First-principles data

1. CdLiFrTeSe (C2221): PET-MAD-S 1.6+D3(BJ) (machine-learned potential) (remark: without LO-TO splitting) maximum zone-center phonon frequency (no LO-TO splitting) 311 cm⁻¹
2. CdCu2SiS2Se2 (Fmm2), at p = 0.5 GPa: DFT-PBEsol (remark: without LO-TO splitting) maximum zone-center phonon frequency (no LO-TO splitting) 461 cm⁻¹
3. hexagonal NbB2: DFT (LDA) (remark: without LO-TO splitting) maximum zone-center phonon frequency (no LO-TO splitting) 814 cm⁻¹
4. In4BSb5 (Imm2), +0.5% biaxial strain in the (001) plane: DFT-PBEsol (remark: without LO-TO splitting) maximum zone-center phonon frequency (no LO-TO splitting) 523 cm⁻¹
5. Cu7Ag (Fm-3m): GFN1-xTB (tight binding) (remark: without LO-TO splitting) maximum zone-center phonon frequency (no LO-TO splitting) 184 cm⁻¹
6. HfK2Cl2I4 (C2/m), uniaxially strained by +2.4% along [001]: DFT-PBEsol (remark: without LO-TO splitting) maximum zone-center phonon frequency (no LO-TO splitting) 293 cm⁻¹
7. Heusler InCu2Sc: LDA+U (remark: without LO-TO splitting) maximum zone-center phonon frequency (no LO-TO splitting) 243 cm⁻¹
8. Zn3Pt2Sr (P6/mmm): DFT-r2SCAN (remark: without LO-TO splitting) maximum zone-center phonon frequency (no LO-TO splitting) 218 cm⁻¹
9. PtHfZr (P4/nmm): DFT-r2SCAN (remark: without LO-TO splitting) maximum zone-center phonon frequency (no LO-TO splitting) 222 cm⁻¹
10. GaPdRh2 (I4/mmm): PET-MAD-S 1.6 (machine-learned potential) (remark: without LO-TO splitting) maximum zone-center phonon frequency (no LO-TO splitting) 240 cm⁻¹
11. CoRhYP2 (I-4m2): DFT-HSE06 (remark: not the ground state; without LO-TO splitting) maximum zone-center phonon frequency (no LO-TO splitting) 408 cm⁻¹
12. MgPd2Zr (P63/mmc): PET-OMAD-S (machine-learned potential) (remark: without LO-TO splitting) maximum zone-center phonon frequency (no LO-TO splitting) 317 cm⁻¹